| crystal | system | method | remark | one-third of the trace of the ¹⁷O hyperfine tensor [MHz] | ¹⁷O hyperfine principal value (smallest in magnitude) [MHz] | intermediate-magnitude principal value of the ¹⁷O hyperfine tensor [MHz] | largest-magnitude principal value of the ¹⁷O hyperfine tensor [MHz] |
|---|---|---|---|---|---|---|---|
| a-InGaZnO4 at a low density of 4.75 g/cm³ | O atom (neighbours Zn at 1.89 Å (which has 4 O), In at 2.06 Å (5 O), In at 2.11 Å (5 O); H at 2.29 Å; 2.29 Å from the defect) at interstitial H (charge 0; as H on metal; nearest metals In at 2.3 Å, In at 2.5 Å, In at 2.6 Å, Ga at 2.7 Å and In at 2.8 Å) | r²SCAN | a learned potential made the glass; the structure isn't a minimum in HSE06; this form is never the stable one in HSE06 | -49.1 | -33.3 | -34.5 | -79.5 |